DFT results

crystal; space group; system; method; remark; result
C diffusion along the Σ27 (115)[1-10] symmetric tilt grain boundary in fcc Cu; -; -; DFT-PBEsol; the same calculation in r2SCAN missed its lab check; ΔE_seg (reference: most stable solute site in bulk Cu, negative = segregation favored) -0.58 eV
Mo3Si; Pm-3n; silicon-site zirconium; DFT-r2SCAN; not checked against measurements; Zr impurity formation energy, referenced to bulk Zr and bulk Si 2.70 eV
(0001) surface of β-Si3N4 terminated by NH2 (6.0 nm⁻²) and NH (6.0 nm⁻²); -; etch step (*N)2(*NH)SiF + HF(g) + MeOH(g) → (*N)2SiF2···*NH2 + CH3OH(g) (HF adding across the Si-N back bond (to *NH), with MeOH as the proton's relay), cell area 1.50 nm²; RPBE//r2SCAN+rVV10; not checked against measurements; "total adsorption energy of the two co-adsorbed reactants (negative for exothermic adsorption) -0.58 eV; ΣE(isolated products) − ΣE(isolated reactants) 0.69 eV; energy change on forming the adsorbed products from the separated reactants 0.49 eV; desorption energy E_des of the volatile product 0.20 eV"
beta-Ga2O3; C2/m; complex formed by gallium-site calcium and gallium-site zirconium, charge +1, spin 1/2, on the Ga site with 6 O at a mean 2.00 Å and the Ga site with 6 O at a mean 2.00 Å, about C1 symmetry, nucleus: Ga with 6 O at 1.94 to 2.08 Å, 4.35 Å from the atom with the most spin; PBEsol on HSE06 geometries; -; "CQ(⁶⁹Ga) 11.6 MHz; net spin within the atom's Voronoi cell 0.000 electrons"
P on Si's site with added H near the interface of pseudomorphic Si0.5Ge0.5 on Si(001); -; at a depth of 3.4 Å in the Si from interface 1; DFT-HSE06; "one site in one model; the passivant doesn't stay bonded at the defect; its depth differs with its charge"; net spin magnetic moment in charge state 0 0.00 μB
near-interface oxygen interstitial in SiO2/4H-SiC(1-100); -; 0.1 Å deep in a-SiO2 from interface 2, 1 C + 2 Si bonded in charge state +2, 2 Si bonded in charge state -2; TASK; "one site in one model; the same calculation in HSE06 missed its lab check"; Et − Ev (+1/0), 4H-SiC 0.83 eV
one Y atom on free-standing monolayer 1H-MoSe2 with O in place of one Se of the upper face; -; -; rev-vdW-DF2 on r2SCAN+rVV10 geometries; "not checked against measurements; from below, a trap on the path costs more to leave; assumes that the spin changes freely"; "ΔE‡ for downward passage through the sheet, relative to the landing site on the upper face 2.55 eV; penetration barrier from below, relative to the landing site 1.33 eV"
one excess Sr atom in hydrogenated a-Si with 10% H; -; q = +2, EF = Eg/2 above the VBM, average of the lowest-energy sites of all cells; DD-PBE0 on r2SCAN geometries; "not checked against measurements; a learned potential made the glass; the glass settled further in some cells"; E_sol vs. isolated Sr atom -2.98 eV
amorphous In-Zn oxide (In:Zn = 2:1); -; "O atom (bonded to 3 In; 3.03 Å from the defect) at an O vacancy (charge +2; the missing O was bonded to 2 In and 1 Zn; nearest metals In at 2.1 Å, Zn at 2.4 Å, In at 3.0 Å, Zn at 3.0 Å and In at 3.2 Å)"; DFT-r2SCAN; "not checked against measurements; a learned potential made the glass; includes a lasting rearrangement of the glass; without the cell's charged background, about 0.2 eV higher per unit of positive charge; with the core hole its sign may differ"; "initial-state O 1s core-level binding energy shift relative to the O average in the defect-free film -0.19 eV; initial-state chemical shift of the O 1s XPS binding energy from the same atom's defect-free value 0.12 eV"
cubic Y2O3; -; oxygen–yttrium divacancy, charge -2, spin 1/2, on the Y site with 6 O at a mean 2.28 Å, about C1 symmetry, nucleus: Y with 5 O at 2.20 to 2.35 Å, with the most spin; DFT-HSE06; "hardly checked against measurements for such a metal; the orbital term is left out, and may be large; the isotropic part lacks core polarization"; "A_iso(⁸⁹Y) -98.1 MHz; A_dip(⁸⁹Y) (A∥ = A_iso + 2A_dip) -5.34 MHz"
reactant complex of the gas-phase protolysis MoH2(EtCp)2 + HI → MoH2(EtCp)I + EtCpH; -; "singlet; EtCpH: 1-ethylcyclopentadiene"; ωB97X-D3(BJ); -; "length of the Mo–C bond that is cleaved in the reaction 2.23 Å; Mo-C Mayer bond order (bond broken by the reaction) 2.40; length of the H–I bond that is cleaved in the reaction 1.67 Å; H-I Mayer bond order (bond broken by the reaction) 0.83; Mo–I separation for the bond created by the reaction 4.21 Å; Mo-I Mayer bond order (bond formed by the reaction) 0.06"
Y3Al5O12 garnet; -; gold interstitial; DFT-r2SCAN; -; "Bader charge on Au for defect charge state q = +5 1.62 e; Bader charge on Au for defect charge state q = +3 1.11 e; Bader charge on Au for defect charge state q = +1 0.21 e; Bader charge on Au for defect charge state q = -1 -0.83 e"